At the r2SCAN+rVV10 level, Cs2Rb3Br3F2 [I4/mmm] shows an in-plane (ab) hole effective mass of 4.2 m_0 and a hole effective mass along c of 48 m_0. According to r2SCAN, BaSi$_6$ [Im$\bar{3}$m, no. 229] has an occupation n_5p per Ba atom of 6.0, a mean energy of the filled barium 5p states measured from the Fermi level of -14.87 eV, an occupation n_3p per Si atom of 2.9 and a mean energy of the filled silicon 3p states measured from the Fermi level of -4.52 eV.